Computed values

crystal & case & method & remark & result \\
\hline
H_i in a-In-Ga-O (In:Ga = 1:5) & independent structural model 1 with 180 atoms & HSE06 + transition-state theory with r2SCAN prefactors & a learned potential made the glass; the activation energy is too high, to judge by measurements & common logarithm of the defect's effective diffusion coefficient in cm² s⁻¹, 100 °C, EF = EC, trapping at charge -1 included -20.4; common logarithm of the defect's effective diffusion coefficient in cm² s⁻¹, 200 °C, EF = EC, trapping at charge -1 included -16.4; common logarithm of the defect's effective diffusion coefficient in cm² s⁻¹, 300 °C, EF = EC, trapping at charge -1 included -13.7; common logarithm of the defect's effective diffusion coefficient in cm² s⁻¹, 400 °C, EF = EC, trapping at charge -1 included -11.9 \\
O-vacancy defect in a-InGaZnO4 cooled at 270 K ps⁻¹ & mean over samples & HSE06 + transition-state theory with r2SCAN prefactors & a learned potential made the glass; not checked against measurements & log10 of the defect diffusion coefficient in cm²/s for charge state +2 at 100 °C -20.8; log10 of the defect diffusion coefficient in cm²/s for charge state +2 at 200 °C -16.6; log10 of the defect diffusion coefficient in cm²/s for charge state +2 at 300 °C -13.9; log10 of the defect diffusion coefficient in cm²/s for charge state +2 at 400 °C -12.1 \\
H_i in a-Ga-Zn-O (Ga:Zn = 5:1) & independent structural model 6 with 174 atoms & r2SCAN + transition-state theory & a learned potential made the glass; the activation energy is too high, to judge by measurements & common logarithm of the defect's effective diffusion coefficient in cm² s⁻¹, 100 °C, EF = EC, trapping at charge -1 included -23.8; common logarithm of the defect's effective diffusion coefficient in cm² s⁻¹, 200 °C, EF = EC, trapping at charge -1 included -18.9; common logarithm of the defect's effective diffusion coefficient in cm² s⁻¹, 300 °C, EF = EC, trapping at charge -1 included -15.6; common logarithm of the defect's effective diffusion coefficient in cm² s⁻¹, 400 °C, EF = EC, trapping at charge -1 included -13.3 \\
V_O in a-In-Ga-Zn-O (In:Ga:Zn = 1:2:1) & independent structural model 3 with 171 atoms & HSE06 + transition-state theory with r2SCAN prefactors & a learned potential made the glass; not checked against measurements; the highest saddle's energy is only estimated; corrected for the glass's own relaxation & log10 of the defect diffusion coefficient in cm²/s for charge state +2 at 100 °C -22.7; log10 of the defect diffusion coefficient in cm²/s for charge state +2 at 200 °C -18.3; log10 of the defect diffusion coefficient in cm²/s for charge state +2 at 300 °C -15.5; log10 of the defect diffusion coefficient in cm²/s for charge state +2 at 400 °C -13.5 \\
an O vacancy in amorphous In-Ga-Zn oxide (In:Ga:Zn = 4:1:1) & 174-atom sample no. 7 & HSE06 (relaxed in HSE06) + transition-state theory with r2SCAN prefactors & a learned potential made the glass; not checked against measurements; the highest saddle's energy is only estimated & log10 of the defect diffusion coefficient in cm²/s for charge state +2 at 100 °C -21.0; log10 of the defect diffusion coefficient in cm²/s for charge state +2 at 200 °C -17.0; log10 of the defect diffusion coefficient in cm²/s for charge state +2 at 300 °C -14.4; log10 of the defect diffusion coefficient in cm²/s for charge state +2 at 400 °C -12.6 \\
V_O in a-In-Ga-Zn-O (In:Ga:Zn = 1:3:6) & independent structural model 4 with 154 atoms & HISS + transition-state theory with r2SCAN prefactors & a learned potential made the glass; not checked against measurements; corrected for the glass's own relaxation & common logarithm of the defect's effective diffusion coefficient in cm² s⁻¹, 100 °C, EF = EC, trapping at charge 0 included -28.0; common logarithm of the defect's effective diffusion coefficient in cm² s⁻¹, 200 °C, EF = EC, trapping at charge 0 included -22.1; common logarithm of the defect's effective diffusion coefficient in cm² s⁻¹, 300 °C, EF = EC, trapping at charge 0 included -18.3; common logarithm of the defect's effective diffusion coefficient in cm² s⁻¹, 400 °C, EF = EC, trapping at charge 0 included -15.5 \\
oxygen vacancy (V_O) in amorphous indium gallium oxide with In:Ga = 1:2 & independent structural model 8 with 180 atoms & HSE06 + transition-state theory with r2SCAN prefactors & a learned potential made the glass; not checked against measurements; corrected for the glass's own relaxation; a lower path may be missing & common logarithm of the defect's effective diffusion coefficient in cm² s⁻¹, 100 °C, EF = EC, trapping at charge 0 included -28.1; common logarithm of the defect's effective diffusion coefficient in cm² s⁻¹, 200 °C, EF = EC, trapping at charge 0 included -22.2; common logarithm of the defect's effective diffusion coefficient in cm² s⁻¹, 300 °C, EF = EC, trapping at charge 0 included -18.3; common logarithm of the defect's effective diffusion coefficient in cm² s⁻¹, 400 °C, EF = EC, trapping at charge 0 included -15.5 \\
H_i in a-Ga-Zn-O (Ga:Zn = 1:1) & mean over samples & HSE06 (relaxed in HSE06) + transition-state theory with r2SCAN prefactors & a learned potential made the glass; the activation energy is too high, to judge by measurements & log10 of the defect diffusion coefficient in cm²/s for charge state +1 at 100 °C -17.3; log10 of the defect diffusion coefficient in cm²/s for charge state +1 at 200 °C -14.0; log10 of the defect diffusion coefficient in cm²/s for charge state +1 at 300 °C -11.7; log10 of the defect diffusion coefficient in cm²/s for charge state +1 at 400 °C -10.2 \\
V_O in a-In-Ga-Zn-O (In:Ga:Zn = 1:1:4) & independent structural model 3 with 156 atoms & HISS + transition-state theory with r2SCAN prefactors & a learned potential made the glass; not checked against measurements; the highest saddle's energy is only estimated & common logarithm of the defect's effective diffusion coefficient in cm² s⁻¹, 100 °C, EF = EC, trapping at charge 0 included -31.5; common logarithm of the defect's effective diffusion coefficient in cm² s⁻¹, 200 °C, EF = EC, trapping at charge 0 included -24.9; common logarithm of the defect's effective diffusion coefficient in cm² s⁻¹, 300 °C, EF = EC, trapping at charge 0 included -20.6; common logarithm of the defect's effective diffusion coefficient in cm² s⁻¹, 400 °C, EF = EC, trapping at charge 0 included -17.6 \\
an O vacancy in amorphous In-Zn oxide (In:Zn = 5:1) & 174-atom sample no. 6 & HSE06 + transition-state theory with r2SCAN prefactors & a learned potential made the glass; not checked against measurements & log10 of the defect diffusion coefficient in cm²/s for charge state +2 at 100 °C -18.3; log10 of the defect diffusion coefficient in cm²/s for charge state +2 at 200 °C -14.7; log10 of the defect diffusion coefficient in cm²/s for charge state +2 at 300 °C -12.3; log10 of the defect diffusion coefficient in cm²/s for charge state +2 at 400 °C -10.6 \\
O-vacancy defect in amorphous In2O3 & mean over samples & DD-PBE0 + transition-state theory with r2SCAN prefactors & a learned potential made the glass; not checked against measurements & common logarithm of the defect's effective diffusion coefficient in cm² s⁻¹, 100 °C, EF = EC, trapping at charge 0 included -16.6; common logarithm of the defect's effective diffusion coefficient in cm² s⁻¹, 200 °C, EF = EC, trapping at charge 0 included -13.4; common logarithm of the defect's effective diffusion coefficient in cm² s⁻¹, 300 °C, EF = EC, trapping at charge 0 included -11.3; common logarithm of the defect's effective diffusion coefficient in cm² s⁻¹, 400 °C, EF = EC, trapping at charge 0 included -9.8 \\
interstitial H in a non-crystalline In-Ga-Zn mixed oxide (In:Ga:Zn = 3:1:1 by moles of metal) & independent structural model 3 with 168 atoms & HSE06 + transition-state theory with r2SCAN prefactors & a learned potential made the glass; the activation energy is too high, to judge by measurements; corrected for the glass's own relaxation & log10 of the defect diffusion coefficient in cm²/s for charge state +1 at 100 °C -17.5; log10 of the defect diffusion coefficient in cm²/s for charge state +1 at 200 °C -14.0; log10 of the defect diffusion coefficient in cm²/s for charge state +1 at 300 °C -11.8; log10 of the defect diffusion coefficient in cm²/s for charge state +1 at 400 °C -10.2 \\